Simulation summary

## SnSb3 [R-3m, No. 166]
r2SCAN+rVV10, for the best-conducting or the mean polarisation results
remark: above a zero of ε1 at 0.29 eV that is too damped to count
energy of the lowest plasmon for the best-conducting or the mean polarisation: 15.00 eV